Computed values

Compound; Space group; Case; Method; Result
Ca2Cu3NiAs4; P-4m2; neutral As vacancy defect (Vac_As) (site 3 of 3), 30-atom host supercell; rMS-RPBEl; density of states within about 0.4 eV of the Fermi energy 0.438 states/eV per atom
AuAsTe; Pca21; two-dimensional structure, 1-layer slab; rVV10; computed lowest direct bandgap 0.614 eV
Al8C3N4; R-3m; Cu substituting for Al (next to 1 C and 3 N), 1 in 24; r²SCAN; "density of states within about 0.4 eV of the Fermi energy 0.163 states/eV per atom; degree of spin polarisation around E_F -23.53 %; total magnetization of the cell 1.505 Bohr magnetons; maximum local spin moment 0.469 Bohr magnetons"
SrReF6; Fm-3m; (001) surface, 13.0 Å film; r²SCAN; E_vac − E_CBM 3.56 eV